DFT results

Calculations on strontium zirconium selenide [No. 62] with r2SCAN+D3 yield a net spin moment of 0.0 Bohr magnetons per atom. Calculations on CrWCl6 [P-62m] with r2SCAN+U+rVV10 yield a net spin moment of 0.0 Bohr magnetons per atom.